Task: estimate the B3LYP-D4/C-PCM result for the first transition state in the aqueous cleavage of the Sc-O bond of Sc(OH)2(H2O)-OSi(OH)3 (a cluster model of a silicate of Sc) by HF with H3O⁺ (3 further explicit waters, etchant at 1 mol/L, its parts already together, a path on which the metal first binds the new group; at this point: Sc-F forms).
Answer: Sc-O distance (bond to the leaving group) 1.948 Å, magnitude of the imaginary frequency 106 cm-1, Sc-F distance (forming bond) 2.828 Å and angle between the forming bond and the bond to the leaving group 81 degrees